Computed values

Task: estimate the WC result for trigonal NiPtBi₂ (space group P3̄m1).
Answer: N(E) within ~0.2 eV of EF 0.560 states/eV per atom and mean Fermi speed 7.315 10⁵ m/s

Task: estimate the rVV10 result for tetragonal Ca₂ZnSn (space group P4/mmm).
Answer: N(E) within ~0.2 eV of EF 0.392 states/eV per atom and mean Fermi speed 6.849 10⁵ m/s

Task: estimate the BLYP result for Heusler ScCu₂In.
Answer: N(E) within ~0.2 eV of EF 0.409 states/eV per atom and mean Fermi speed 5.899 10⁵ m/s

Task: estimate the LDA result for monoclinic Ag₅Sn (space group C2) (-3% biaxial strain in the (100) plane).
Answer: N(E) within ~0.2 eV of EF 0.269 states/eV per atom and mean in-plane normal stress in the tension-positive convention -5.094 GPa